DFT results

| formula | case | method | remark | result |
|---|---|---|---|---|
| amorphous SiO2 surface bearing 4.1 OH groups per nm² | reaction O-H* + AlMe2(OiPr) → O-AlMe2* + iPrOH (AlMe2(OiPr) = isopropoxodimethylaluminium) at a full inhibitor layer of (dimethylamino)trimethylsilane (bound by SiMe3(NMe2) + H* → SiC3H9* + C2H7N; 2.8 per nm²), less one molecule per cell,, 1.45 nm² supercell, gas pressure 10 Pa | transition-state theory on r2SCAN+rVV10 | not checked against measurements; from a constrained structure, not a true saddle; one patch of a glass that a learned potential made; the slab has a lower form; the true top may be higher; with estimated vibrations | Arrhenius activation energy of the reaction from the adsorbed state (250 °C) 0.37 eV; log10 of the prefactor of the reaction from the adsorbed state in s⁻¹ (250 °C) 13.1; log10 of the rate constant of the reaction from the adsorbed state in s⁻¹ (250 °C) 9.5; log10 of the reverse rate constant in s⁻¹ (250 °C) 5.8; log10 of the reaction probability per collision (250 °C) -0.3 |
| O vacancy with 2 added H atoms near the amorphous HfO2/amorphous In3GaZn2O8 interface | 0.0 angstroms inside the HfO2 (amorphous) from interface 2 | HISS | one site in one model; shallow levels aren't counted; the passivant doesn't stay bonded at the defect; a nearby site is lower; a lower state of another sort isn't counted; includes a wider rearrangement of the stack | stable charge with the Fermi level at the VBM of amorphous In3GaZn2O8 4 e; stable charge with the Fermi level at the CBM of amorphous In3GaZn2O8 2 e |
| c-boron nitride | Li_i, at the global minimum of its migration energy profile | HSE06 hybrid DFT | not checked against measurements | isotropic principal value of the elastic dipole (positive if it expands the crystal) (charge +1, Fermi level at the valence band top) 14.3 eV |
| sodium–thallium neutral-atom pair in isolation | lowest electronic state found, head-on collision, vs. center-of-mass energy | scalar-relativistic LDA | not checked against measurements; lacks spin-orbit coupling, which matters here | distance of closest approach (at 1 eV) 2.124 Å; distance of closest approach (at 3 eV) 1.905 Å; distance of closest approach (at 10 eV) 1.597 Å; distance of closest approach (at 30 eV) 1.315 Å; distance of closest approach (at 100 eV) 1.033 Å |